r2SCAN+rVV10 run on HgNp2I6 (space group P-31m) finished: average QTAIM charge of Hg = -0.03 e, average QTAIM charge of Np = 1.82 e, average QTAIM charge of I = -0.60 e